DFT results

* 3C-Ag(111)/tetragonal Ba₂OTe(001) interface: r2SCAN+rVV10 (remark: this method failed a lab check: work of separation) separation work 0.69 J m⁻²